Computed values

| formula | system | functional | remark | result |
|---|---|---|---|---|
| bimolecular gas-phase exchange In(CH3)3 + SiH2Cl2 → InH(CH3)2 + SiHCl2CH3 | - | ωB97X-D3(BJ) | - | length of the reacting In–C bond in the first reactant 2.15 Å; MBO of the reacting In–C bond in reactant 1 1.03; Hirshfeld partial charge on the In atom of the first reactant 0.60 e; Si–H interatomic distance for the bond undergoing reaction in the second reactant 1.47 Å; Mayer bond order of the reacting Si-H bond in the second reactant 0.94; Hirshfeld (stockholder) charge of silicon in the second reactant 0.35 e |
| gaseous In(CH2SiMe3)Cl2 | - | PBE0-D3(BJ) | - | R(In-C), central atom-ligand 2.124 Å; R(In-Cl), central atom-ligand 2.326 Å; q(In) of the central atom, IAO 0.98 e; central-atom In charge from Bader charge analysis 1.45 e |
| gaseous In(dmp) | dmp: 3-dimethylaminopropyl | PBE0-D3(BJ) | - | R(In-C), central atom-ligand 2.276 Å; R(In-N), central atom-ligand 2.573 Å; q(In) of the central atom, IAO 0.24 e; central-atom In charge from Bader charge analysis 0.47 e |
| the product complex of the gas-phase silylation InCp + SiH4 → In(SiH3) + CpH | singlet | ωB97X-D3(BJ) | - | length of the In–C bond that is cleaved in the reaction 3.04 Å; Mayer bond order of the reaction's scissile In–C bond 0.28; length of the H–Si bond that is cleaved in the reaction 2.73 Å; Mayer bond order of the reaction's scissile H–Si bond 0.00; d(In–Si) for the bond formed by the reaction 2.70 Å; Mayer bond order of the new In–Si bond made by the reaction 0.80 |
| gaseous InEtCl | name: chloro(ethyl)indium | ωB97X-D3(BJ) | - | centre-to-ligand In–C distance 2.227 Å; In–Cl interatomic distance 2.377 Å; C–In–Cl valence angle 111 ° |
| gaseous In(C5Me5) | name: (pentamethylcyclopentadienyl)indium | ωB97X-D3(BJ) | - | centre-to-ligand In–C distance 2.554 Å |
| gaseous InMe3(thf) | thf: tetrahydrofuran | PBE0-D3(BJ) | - | R(In-C), central atom-ligand 2.171 Å; R(In-O), central atom-ligand 2.424 Å; q(In) of the central atom, IAO 0.95 e; central-atom In charge from Bader charge analysis 1.30 e |
| gaseous In(CF3)2 | name: bis(trifluoromethyl)indium | ωB97X-D3(BJ) | - | centre-to-ligand In–C distance 2.261 Å; carbon–indium–carbon angle 113 ° |
| gaseous InMe(NEt2) | name: (diethylamido)(methyl)indium | ωB97X-D3(BJ) | - | centre-to-ligand In–C distance 2.190 Å; In–N interatomic distance 2.050 Å; C–In–N valence angle 112 ° |
| gaseous InMe2(OCH2CF3) | - | PBE0-D3(BJ) | - | R(In-C), central atom-ligand 2.138 Å; R(In-O), central atom-ligand 2.038 Å; q(In) of the central atom, IAO 1.12 e; central-atom In charge from Bader charge analysis 1.40 e |
| gaseous InMe2(dmae)⁺ | doublet, cation of: (2-dimethylaminoethoxo)dimethylindium | ωB97X-D3(BJ) | - | centre-to-ligand In–C distance 2.112 Å; In–O interatomic distance 2.367 Å; In–N interatomic distance 2.335 Å; carbon–indium–carbon angle 150 °; C-In-N bond angle (min.) 102 °; largest angle subtended at In by C and N 104 ° |
| gaseous InMe(PH3)⁻ | doublet, anion of: methyl(phosphine)indium | ωB97X-D3(BJ) | more diffuse functions might bind the anion more | In–C interatomic distance 2.328 Å; In–P interatomic distance 2.901 Å; C–In–P valence angle 72 ° |
| gaseous InMe2(OMe) | name: methoxodimethylindium | ωB97X-D3(BJ) | - | centre-to-ligand In–C distance 2.126 Å; In–O interatomic distance 2.002 Å; carbon–indium–carbon angle 139 °; C-In-O bond angle (min.) 109 °; largest angle subtended at In by C and O 112 ° |
| gas-phase ligand-exchange TS for In(CH3)3 + SiCl4 → In(CH3)2Cl + SiCl3CH3 | reaction path with spin multiplicity 1 | ωB97X-D3(BJ) | - | length of the breaking In–C bond 2.28 Å; Mayer bond order for the In-C bond being cleaved 0.62; length of the breaking Si–Cl bond 2.11 Å; Mayer bond order for the Si-Cl bond being cleaved 0.97; bond-forming In···Cl distance 2.64 Å; MBO(In···Cl) for the bond being formed 0.29 |
| gaseous InMeBr2⁺ | doublet, cation of: dibromo(methyl)indium | ωB97X-D3(BJ) | - | In–C interatomic distance 2.095 Å; centre-to-ligand In–Br distance 2.506 Å; bromine–indium–bromine angle 71 °; Br-In-C bond angle (min.) 144 °; largest angle subtended at In by Br and C 145 ° |
| gaseous InMe2(NMe3) | name: dimethyl(trimethylamine)indium | ωB97X-D3(BJ) | - | centre-to-ligand In–C distance 2.190 Å; In–N interatomic distance 2.428 Å; carbon–indium–carbon angle 117 °; C–In–N valence angle 96 ° |
| gaseous InMe2(NiPr2)⁻ | doublet, anion of: (diisopropylamido)dimethylindium | ωB97X-D3(BJ) | - | centre-to-ligand In–C distance 2.224 Å; In–N interatomic distance 2.146 Å; carbon–indium–carbon angle 111 °; C-In-N bond angle (min.) 102 °; largest angle subtended at In by C and N 108 ° |